perovskite SrHfO3 with 2 Gd substituting for Sr and 1 Sr vacancy per 8 formula units, most stable configuration found, fully relaxed, Pm symmetry, pseudocubic a ≤ b ≤ c, clamped single-domain values at 0 K by r²SCAN+rVV10 with PBEsol's Born charges and ε∞ (remark: not checked against measurements) => large-signal εr (E ∥ a, ±1 MV/cm) 26.2, field-induced polarization along a at 1 MV/cm (stiffer sense) 2.23 μC/cm2, energy storage density at 1 MV/cm along the a axis, in the stiffer sense 1.11 J/cm³, polarization change ΔP along a under 1 MV/cm applied in the dielectrically softer sense 2.23 μC/cm2, stored energy density at 1 MV/cm along a (softer field polarity) 1.12 J/cm³
a (111) superlattice of perovskite SrZrO3 and BaZrO3, 3 and 1 cation planes in turn, stress-free, space group P21, pseudocubic axes a ≤ b ≤ c, single domain at 0 K and fixed strain by DFT (LDA) (remark: not checked against measurements; the cell is polar, so this may be a frozen ferroelectric's response) => relative permittivity perpendicular to the layers, evaluated between ±1 MV/cm 37.1, polarization change ΔP⊥ under 1 MV/cm applied normal to the layers 3.20 μC/cm2, stored energy density ∫E dP from 0 to 1 MV/cm normal to the layers 1.59 J/cm³